{"formula": "bare Cu(100)", "case": "band of the symmetric C-H stretch of CH3 bonded to N (2 modes per cell) at the reacting site after the step SiMe3(NMe2) → SiMe3* + NMe2*, 1.0 nm² cell", "xc": "PBEsol", "remark": "not checked against measurements; the product may have lower forms", "infrared intensity per cell for polarization perpendicular to the surface [km/mol]": 0.5}
{"formula": "H-covered GaN(0001)", "case": "band of the Ga-H stretch of GaH bonded to three N (2 modes per cell) at the reacting site before the step H* + H* → H2(g) (at two neighbouring top atoms (Ga-H and Ga-H); with H on three top atoms in four), 1.0 nm² cell", "xc": "PBEsol", "remark": "not checked against measurements", "infrared intensity per cell for polarization perpendicular to the surface [km/mol]": 46}
{"formula": "bare Ru(0001)", "case": "band of the rock of CH3 bonded to N (the highest in wavenumber of 3 such; one mode per cell) at the reacting site before the step NMe2* → NMe* + CH3* (earlier: NMe2 is adsorbed alone), 1.0 nm² cell", "xc": "r²SCAN+rVV10", "remark": "not checked against measurements", "infrared intensity per cell for polarization perpendicular to the surface [km/mol]": 3.6}
{"formula": "α-cristobalite SiO2(101) with a single-silanol density of 4.9 nm⁻²", "case": "band of the bend of OH bonded to Si (the lower in wavenumber of 2 such; one mode per cell) at the reacting site after the step O-SiMe3* + SiH(NMe2)3 → O-SiH(NMe2)2* + SiMe3(NMe2) (earlier: SiMe3(NMe2) binds at O-H and loses NMe2 as HNMe2), cell area 1.6 nm²", "xc": "rev-vdW-DF2", "remark": "not checked against measurements; the product may have lower forms", "infrared intensity per cell for polarization perpendicular to the surface [km/mol]": 15}
{"formula": "2×1-reconstructed (100) face of silicon with one hydrogen atom chemisorbed on every dimer atom", "case": "band of the wag of CH2 bonded to C and N (mixed with the umbrella of CH3 bonded to C; 5 modes per cell) at the reacting site after the step Si-H* + Hf(NEt2)4 → Si-Hf(NEt2)3* + HNEt2, cell area 1.2 nm²", "xc": "r²SCAN+rVV10", "remark": "not checked against measurements; the product may have lower forms", "infrared intensity per cell for polarization perpendicular to the surface [km/mol]": 4.8}
{"formula": "a-HfO2 with 6.7 surface OH sites per nm²", "case": "band of the bend of OH bonded to two Hf (mixed with the antisymmetric Hf-O stretch of O bonded to two Hf; the 4th highest in wavenumber of 5 such; one mode per cell) at the reacting site before the step O-HfCl3* + H2O → O-HfCl2(OH)* + HCl (earlier: HfCl4 binds at O-H and loses Cl as HCl), cell area 1.2 nm²", "xc": "PBEsol", "remark": "not checked against measurements; one small patch, and a learned potential made the glass", "infrared intensity per cell for polarization perpendicular to the surface [km/mol]": 110}
{"formula": "hydroxylated hexagonal La2O3(0001), with 10.0 OH per nm²", "case": "band of the bend of OH bonded to three La (the 3rd highest in wavenumber of 3 such; 2 modes per cell) at the reacting site after the step O-HfCl3* + H2O → O-HfCl2(OH)* + HCl (earlier: HfCl4 binds at O-H and loses Cl as HCl), 1.2 nm² cell", "xc": "PBEsol", "remark": "not checked against measurements; one of several forms of this termination; the product may have lower forms; less sure, as it couples to atoms that were held; rough, from few k-points", "sum of the two in-plane components of the infrared intensity per cell [km/mol]": 40}
{"formula": "clean Ge(001)-2×1", "case": "band of the bend of GeH bonded to B and two Ge (mixed with the Ge-B stretch of BH2 bonded to two Ge; skeletal bend at GeH bonded to B and two Ge; the lower in wavenumber of 2 such; one mode per cell) at the reacting site after the step BH3(g) → BH2* + H* (at the two atoms of one dimer (bare Ge and bare Ge)), 2.6 nm² cell", "xc": "r²SCAN+rVV10", "remark": "not checked against measurements; other bonds also changed, which the equation doesn't show; the product may have lower forms", "infrared intensity per cell for polarization perpendicular to the surface [km/mol]": 0.4}
{"formula": "surface-hydroxylated α-Al2O3(1-102) with both non-bridging (4.1 nm⁻²) and bridging (4.1 nm⁻²) OH", "case": "band of the O-H stretch of hydrogen-bonded OH bonded to three Al (the 3rd highest in wavenumber of 3 such; one mode per cell) at the reacting site after the step O-H* + SiMe3(NMe2) → O-SiMe3* + HNMe2, cell area 1.2 nm²", "xc": "rev-vdW-DF2", "remark": "not checked against measurements; the product may have lower forms", "infrared intensity per cell for polarization perpendicular to the surface [km/mol]": 130}
{"formula": "MgO(111) surface carrying 13.1 bridging OH groups per nm²", "case": "band of the symmetric N-C stretch of CH3 bonded to N (3 modes per cell) at the reacting site after the step O-H* + Hf(NMe2)4 → O-Hf(NMe2)3* + HNMe2, cell area 0.9 nm²", "xc": "r²SCAN+rVV10", "remark": "not checked against measurements; the product may have lower forms", "infrared intensity per cell for polarization perpendicular to the surface [km/mol]": 28}
{"formula": "clean (111) surface of iridium", "case": "band of the Zn-C stretch of CH2 bonded to C and Zn (one mode per cell) at the reacting site after the step ZnEt2 → ZnEt* + Et*, cell area 1.0 nm²", "xc": "PBEsol", "remark": "not checked against measurements; the product may have lower forms", "infrared intensity per cell for polarization perpendicular to the surface [km/mol]": 2.2}
{"formula": "bare Al(111)", "case": "band of the umbrella of CH3 bonded to N (2 modes per cell) at the reacting site after the step SiMe3(NMe2) → SiMe3* + NMe2*, 1.1 nm² cell", "xc": "r²SCAN+rVV10", "remark": "not checked against measurements; the product may have lower forms", "infrared intensity per cell for polarization perpendicular to the surface [km/mol]": 1.2}